DFT results

| compound | symmetry | case | method | remark | energy of formation [eV per atom] | experiment |
|---|---|---|---|---|---|---|
| Mg₄Zn₃O₇ | R3̄m | - | DFT (LDA) | doubtful: it includes the strain energy of another functional's geometry | -2.55 | - |
| ordered CsHf₀.₅Zr₀.₅Br₃ | P3̄m1 | - | DFT-PBEsol | - | -1.51 | - |
| CaZnNI | R3m | - | SCAN | doubtful: it includes the strain energy of another functional's geometry | -0.71 | - |
| L10 CoPt | P4/mmm | ferromagnetic | DFT-PBE | doubtful: it includes the strain energy of another functional's geometry | -0.06 | - |
| ordered RuGe₀.₂₅Si₀.₇₅ | R3 | - | vdW-DF-C09 | - | -0.52 | - |
| murashkoite (iron(III) phosphide) | - | - | r2SCAN+rVV10 | doubtful: it includes the strain energy of another functional's geometry | -0.48 | formation enthalpy = -30 kcal/mol (298 K) |
| MgCdZn2O4 | R3m | - | DFT-PBEsol | - | -1.64 | - |
| ReMo₃SSe₇ | P3m1 | - | rev-vdW-DF2 | doubtful: it includes the strain energy of another functional's geometry | -0.54 | - |
| CdZn₂S₂Se | Imm2 | - | DFT-PBEsol | - | -0.69 | - |
| RuPtAg₂Al₈ | C2 | - | DFT-PBE | - | -0.24 | - |
| GaGe₂SbS₅ | - | nanosheet | DFT-r2SCAN | - | -0.30 | - |
| Hf₂NbN₃ | Cmcm | - | DFT-r2SCAN | - | -1.73 | - |
| Sc₂PBr₃ | P4/mmm | - | DFT-r2SCAN | doubtful: it includes the strain energy of another functional's geometry | -1.59 | - |
| SnWO5 | Pm | - | DFT-PBEsol | - | -1.85 | - |
| ZnNb₂Se₆ | P4₂/mnm | - | DFT-PBE | - | -0.49 | - |
| Pb₂ZrSnO₆ | P4mm | - | DFT-PBE | doubtful: it includes the strain energy of another functional's geometry | -1.85 | - |